First-principles data

Formula, Space group, Case, experimental value, Method, Result
ZnPdRhIn, F-43m, in the CdRhPdZn lattice, -, HSE06, DOS within ~0.2 eV of E_F 0.374 states/eV per atom; mean carrier speed at the Fermi energy 6.562 10⁵ m/s
Mo3V2Zr, Cmmm, -, -, PBEsol, lowest optical-branch frequency at the BZ center (negative for an imaginary mode) 138.9 cm-1; EPC constant λ 0.604; mean free path of electrons at 300 K 5.192 nm
GaInTiY, F-43m, in the YScInGa lattice, -, LDA, DOS within ~0.2 eV of E_F 1.314 states/eV per atom; mean carrier speed at the Fermi energy 2.240 10⁵ m/s; spin polarization near the Fermi level 44.34 %; maximum local spin moment 0.574 μ_B
wurtzite BeTe, P63mc, biaxially strained by -0.75% in the (11-20) plane, unstrained BeTe (F-43m): smallest direct gap = 4.1 eV (298 K), evGW0@r2SCAN, calculated E_g (direct) 3.992 eV